Within DFT (r2SCAN), a sheet of NbSSe (+1.5% biaxial strain in its plane) (remark: doubtful) is found to have a work function Φ of 6.00 eV. CsRe2P2 (I4/mmm, #139) (on the lattice of CsMn2P2) was studied in PET-OMat-S (machine-learned potential), where its lowest optical phonon frequency at Γ (imaginary shown as negative) equals 68.81 cm⁻¹. Within PBE+D3(BJ), ScTaCl8 (P2) is found to have a mass per unit volume of 3.221 g/cm^3, an average nearest-neighbour interatomic distance of 2.342 Å, a unit-cell edge length a of 6.114 Å, a b lattice parameter of 7.251 Å, a unit-cell parameter c of 6.212 Å and a lattice parameter β (conventional cell) of 107.5 deg. Within HSE06@PBE, WO3 (Cmcm, #63) (+0.8% biaxial strain in the (010) plane) is found to have a theoretical smallest valence-to-conduction band gap at the same k-point of 2.945 eV. Measurements on unstrained WO3 (P21/c) find a smallest direct gap of 3.5 eV (direct optical gap, photoelectrochemical). Within DFT (PBEsol), Ta3Zr2C3Si2 (R3m, #160) is found to have a theoretical band gap of 0.00 eV. Within DFT (LDA), FeNiS4 (P2/m, #10) is found to have a shortest bond length from S to its first coordination sphere of 2.112 Å and a maximum first-shell S–neighbour separation r_max of 2.296 Å. Within DFT (r2SCAN), In3GaTe2Se2 (C2) (-2.4% uniaxial strain along [001], other dimensions held) is found to have an elastic strain energy of 3.536 meV per atom and a uniaxial stress σ (positive in tension) of -1.497 GPa. Within DFT (PBE), Sc5InN6 (Cmmm, #65) (+1.5% shear strain between [100] and [001]) is found to have an average nearest-neighbour interatomic distance of 2.244 Å, a shortest bond length from In to its first coordination sphere of 2.275 Å and a maximum first-shell In–neighbour separation r_max of 2.358 Å. ordered W0.25Mo0.75STe (Pm, #6) was studied in PBE+D3(BJ), where its volume equals 20.7 Å³ per atom. B1 AlP was studied in GFN1-xTB (tight binding), where its modulus of rigidity (Hill average) equals 38.73 GPa, its polycrystalline Young's modulus (Hill) equals 101.2 GPa, its energy relative to wurtzite equals 179.1 meV per atom, its Hill-averaged Poisson ratio equals 0.307, its polycrystalline longitudinal elastic wave velocity vl equals 7.083 km s⁻¹ and its shear sound speed (polycrystalline) equals 3.737 km s⁻¹. Within DFT (PBEsol), CoCu2 (P-3m1) (at 4 GPa) is found to have a unit-cell edge length a of 2.462 Å, a unit-cell parameter c of 6.145 Å, a mass per unit volume of 9.577 g/cm^3, an average nearest-neighbour interatomic distance of 2.462 Å and a mean bond length between the Cu site and its 3 nearest neighbours of 2.462 Å. Within DFT (PBEsol), Rb4PtPdC4 (P-3m1, #164) is found to have a unit-cell edge length a of 5.339 Å, a unit-cell parameter c of 10.43 Å, a mass per unit volume of 4.457 g/cm^3, an average nearest-neighbour interatomic distance of 2.155 Å, a shortest bond length from Pt to its first coordination sphere of 1.964 Å and a maximum first-shell Pt–neighbour separation r_max of 1.964 Å. Within DFT (PBEsol), In3Ga2Al3N8 (P3m1) is found to have a volume of 12.5 Å³ per atom. Within DFT (r2SCAN), delta-Ni2Al3 (P-3m1) is found to have an E_f of -0.64 eV atom⁻¹. Measurements on it find a formation enthalpy of -282.6 kJ/mol (δ). Within DFT (r2SCAN), Li2SO4 (Fddd, #70) is found to have a lowest optical phonon frequency at Γ (imaginary shown as negative) of -123.1 cm⁻¹, a direction-averaged optical dielectric constant of 2.430 and an orientationally averaged refractive index in the long-wavelength limit of 1.559. Measurements on Li2SO4 (monoclinic) find a refractive index of 1.465 (at 589 nm, anisotropic crystal). Within DFT (LDA), BeGeN2 (P-6m2) is found to have a volume of 10.3 Å³ per atom.